DFT results

Compound	Space group	Functional	Distance to the next valence band of its spin [eV]
Li3Sc3USe8	#166	r2SCAN meta-GGA	0.50
2H-TaS2	-	r2SCAN+rVV10	0.00
Sr2YRuO6	#225	r2SCAN meta-GGA	0.33
Tl3ZnMn2F9	#164	r2SCAN+U	0.00